Calculated properties

Task: estimate the HSE06//r2SCAN+rVV10 result for the reaction O(surface) + F2(g) → 2 F(surface) + 1/2 O2(g) on rearranged, initially bare monoclinic ZrO₂(001) surface in which 5.6 O atoms per nm² have each been replaced by 2 F (1.07 nm² slab cell) (remark: not checked against measurements).
Answer: mean reaction energy (from zero up to this coverage) -5.34 eV

Task: estimate the GGA-PBEsol result for wurtzite AlN with Sr on 8.33% of the cation sites and Ti on 8.33% of the cation sites (stress-free, one quasi-random Al40Sr4Ti4N48 cell, uniform polarization reversal through the layered hexagonal structure) (remark: not checked against measurements).
Answer: switching barrier 216.0 meV per formula unit, energy of the reversed state relative to the start, with the dopants left in place 19.3 meV per formula unit and spontaneous polarization (half the charge switched along c) 125.8 μC/cm²

Q: What does DD-r2SCAN give for the (N_O–N_O) defect complex in HfZrO₄ (Pc, No. 7) (ordered alloy, ground-state structure in each charge state) (remark: the spin is unsure; a doubtful electronic state; not checked against measurements)?
A: The lowest principal value of the elastic dipole (positive if it expands the crystal) (charge +2, Fermi level at the valence band top) is 5.5 eV, the middle principal value of the elastic dipole (positive if it expands the crystal) (charge +2, Fermi level at the valence band top) is 8.8 eV and the highest principal value of the elastic dipole (positive if it expands the crystal) (charge +2, Fermi level at the valence band top) is 16.5 eV.

Task: estimate the r²SCAN result for a C dangling bond (backed by three Si) with added OH near the interface of Al2O3 on 4H-SiC(0001) (in the 4H-SiC, 1.0 Å away from interface 2 with Al₂O₃, C face (000-1)) (remark: one site in one model; shallow levels aren't counted; a lower structure may be missing; includes a wider rearrangement of the stack; involves a charge that breaks a bond of the interface's own; the carrier is trapped on other atoms nearby; its depth differs with its charge).
Answer: stable charge with the Fermi level at the VBM of 4H-SiC 0.00 e and stable charge with the Fermi level at the CBM of 4H-SiC -2 e

Q: What does transition-state theory on HSE06-D3(BJ)//r2SCAN+rVV10 give for the etch step (*N)2(*NH)Si(OH) + H2O(g) + H2O(g) → (*N)2Si(OH)2···*NH2 + H2O(g) (H2O adding across the Si-N back bond (to *NH), with a second H2O as the proton's relay) on β-Si3N4(0001) with 6.0 OH and 6.0 NH per nm² (1.50 nm² cell) (remark: r2SCAN+rVV10 missed its lab check on barriers; a higher saddle may lie on the way; the surface is metastable, as it has a lower form)?
A: The log10 of the rate constant of crossing the barrier in s⁻¹ (from the adsorbed state, 25 °C) is -36.6, the log10 of the rate constant of crossing the barrier in s⁻¹ (from the adsorbed state, 250 °C) is -16.0 and the log10 of the rate constant of crossing the barrier in s⁻¹ (from the adsorbed state, 600 °C) is -5.0.

Q: What does binary-encounter-Bethe (BEB) theory on G0W0 levels//ωB97X-D3(BJ) give for gaseous VBr4 (name: vanadium tetrabromide) (remark: not checked against measurements)?
A: The total electron-impact ionization cross section at 10 eV is 0.0251 Å², the total electron-impact ionization cross section at 12 eV is 0.726 Å², the total electron-impact ionization cross section at 15 eV is 4.28 Å², the total electron-impact ionization cross section at 20 eV is 9.45 Å², the total electron-impact ionization cross section at 30 eV is 15.5 Å² and the total electron-impact ionization cross section at 50 eV is 19.7 Å².

Task: estimate the r2SCAN ΔSCF result for an O atom (neighbours Ga at 1.87 Å (which has 5 O), Ga at 1.92 Å (5 O), In at 2.10 Å (5 O)) in amorphous InGaZnO_x (In/Ga/Zn molar ratio 1/4/1) (defect-free quenched configuration #8) (remark: not checked against measurements; a learned potential made the glass).
Answer: core-level O 1s binding-energy shift (relative to its element's mean in the defect-free film) -0.27 eV

Task: estimate the r²SCAN result for an O atom (bonded to 4 Zn; 2.53 Å from the defect) at an O vacancy holding two H (charge 0; as two H on metals; the missing O was bonded to 4 Zn; nearest metals Zn at 1.6 Å, Zn at 2.1 Å, Zn at 2.1 Å, Zn at 2.7 Å and Zn at 3.5 Å) in amorphous GaZnO_x (Ga/Zn = 1/5) (remark: not checked against measurements; a learned potential made the glass; includes a lasting rearrangement of the glass; with the core hole its sign may differ).
Answer: initial-state O 1s binding-energy shift (relative to its element's mean in the defect-free film) 0.13 eV and initial-state O 1s binding-energy shift (relative to the same atom without the defect) -0.14 eV

Q: What does RPBE give for an O vacancy near the interface of GeO2 on Ge(001) (0.6 Å into the amorphous GeO2 from interface 1, total charge 0, reaction: among the atoms of Ge-Ge + NH3, a step that breaks N-H and forms Ge-H) (remark: one path at one site in one model; an end point may not be fully relaxed; the path dips below its start; not checked against measurements)?
A: The reaction energy (final less initial state) is 0.18 eV.

Task: estimate the harmonic transition-state theory on optB88-vdW//rev-vdW-DF2 result for the reaction Rh(cod)(Cp)* → Rh(Cp)* + cod* on Rh(211) precovered with 11.2 H per nm² (1.78 nm² cell, cod: 1,5-cyclooctadiene) (remark: the same calculation in rev-vdW-DF2 missed its lab check on clean surfaces' barriers; DFT didn't follow the whole path; may be too fast, as any rise to the separated fragments isn't counted).
Answer: log10 of the reaction probability per collision from the gas (300 °C, if the layer doesn't block it) -0.6

Q: What does HSE06 on r2SCAN+rVV10 geometries give for tetragonal (P42/nmc) HfO2 with La on 12.5% of the cation sites, Si on 6.25% of the cation sites and compensating vacancies on 3.12% of the O sites (stress-free, one quasi-random Hf26La4Si2O62 cell) (remark: not checked against measurements; the tetragonal cell is distorted, and is tetragonal only on average)?
A: The highest filled level relative to the polar Pca21 phase's (aligned at the anions) is 0.01 eV and the lowest empty level relative to the polar Pca21 phase's (aligned at the anions) is -0.02 eV.

Task: estimate the r²SCAN result for an O atom (bonded to 4 In; 3.19 Å from the defect) at an O vacancy with one H 3.7 Å away (charge -1; as H on metal; the missing O was bonded to 3 In; the metals nearest to the vacant site are In at 1.9 Å, In at 2.0 Å, In at 2.4 Å, In at 2.7 Å and Zn at 4.0 Å) in amorphous InZnO_x (In/Zn = 5/1) (remark: such values missed their lab check; a learned potential made the glass; the structure isn't a minimum in HSE06; it may ionize in a larger cell; metals trap two of the electrons, and in HSE06 such forms are almost never as stable as charge +1; the sign means little, as η is near 1).
Answer: quadrupole coupling C_Q of ¹⁷O -2.19 MHz and field-gradient asymmetry η 0.96

Q: What does RPBE on r2SCAN+rVV10 geometries give for an orthorhombic (Pca2_1) Hf₀.₅Zr₀.₅O₂(001) ferroelectric capacitor with W(110) electrodes at zero bias (film of 8 cation layers, cation-ordered alloy, lattice-matched bcc W, sharp interfaces and one domain, cubic fluorite as the P = 0 reference, first metal plane of the top electrode made of Ru, P down, away from the top interface) (remark: the same calculation in HSE06 missed its lab check)?
A: The electron barrier (interface that the polarization points away from) is 1.74 eV, the electron barrier (interface that the polarization points toward) is 1.82 eV, the hole barrier (interface that the polarization points away from) is 2.41 eV and the hole barrier (interface that the polarization points toward) is 2.32 eV.

Task: estimate the r²SCAN result for hexagonal WC (P-6m2, No. 187) (WC prototype, tensile loading in the [0001] direction at fixed hydrostatic pressure P = 4 GPa, other stresses relaxed, stress and strain referenced to equilibrium at P).
Answer: transverse strain (along [2-1-10], at 1% tensile strain) -0.2 %, transverse strain (along [2-1-10], at 2.5% tensile strain) -0.4 %, transverse strain (along [2-1-10], at 5% tensile strain) -0.8 %, transverse strain (along [2-1-10], at 7.5% tensile strain) -1.2 %, transverse strain (along [2-1-10], at 10% tensile strain) -1.6 % and transverse strain (along [2-1-10], at 12.5% tensile strain) -1.9 %

Task: estimate the r2SCAN+rVV10 + harmonic transition-state theory on rescaled r2SCAN geometries and vibrations result for F diffusing interstitially in cubic ZrC (Fm-3m, No. 225) (F on the C sublattice in equilibrium, displaced C ejected, ambient 1 bar HF plus 1 bar H₂, dilute-limit, compound formation neglected) (remark: not checked against measurements; reaching this path from the most stable site may cost more).
Answer: log10 of the permeability in atoms/(m s) (100 °C) -50.3, log10 of the permeability in atoms/(m s) (400 °C) -19.9 and log10 of the permeability in atoms/(m s) (800 °C) -5.8

Q: What does HSE give for the (Zn_Ga–Ge_Ga) defect complex in beta-Ga₂O₃ (C2/m, No. 12) (charge +1, spin 1/2, on the Ga site with 4 O at a mean 1.84 Å and the Ga site with 4 O at a mean 1.84 Å, about C1 symmetry, nucleus: Ga with 6 O at 1.93 to 2.07 Å, 2.03 Å from the atom with the most spin)?
A: The net spin on the atom (in its Voronoi cell) is -0.005 electrons, the net s spin on the atom (in its PAW sphere) is -0.003 electrons and the net p spin on the atom (in its PAW sphere) is -0.005 electrons.